DFT results

formula & space group & method & remark & E$_{form}$ [eV atom⁻¹] \\
\hline
AlLi$_2$H$_5$ & #123 & SCAN & doubtful: it includes the strain energy of another functional's geometry & -0.16 \\
SrGe$_4$O$_9$ & #5 & r2SCAN+rVV10 & - & -2.14 \\
RuLiO$_3$ & #11 & PBEsol & - & -1.29 \\
GaPOS$_3$ & #1 & vdW-DF & - & -0.87 \\
TaLaO$_4$ & #88 & LDA & - & -3.56 \\
Al$_5$P$_2$Sb$_3$ & #119 & optB86b-vdW & doubtful: it includes the strain energy of another functional's geometry & -0.29 \\
In$_2$Ni$_6$N & #225 & SOGGA & - & -0.20 \\
ScClIBr & #5 & PET-MAD-S 1.6+D3(BJ) (machine-learned potential) & - & -2.13 \\